GaB₃As₃Sb (space group #156) was studied in MS1, where its volume per atom equals 17.0 Å^3/atom. Within MACE-MPA-0 (machine-learned potential), PtGeSi (space group #216) is found to have an E_f of -0.03 eV atom⁻¹.